DFT results

HISS gives F on O's site in amorphous InGaZnO4 (cooled at 270 K/ps) (at an O site originally bonded to Ga at 1.80 Å, In at 2.16 Å, In at 2.17 Å) (remark: a learned potential made the glass; not checked against measurements; one site in one model) an Ec − ε(1+/1-) of 0.00 eV.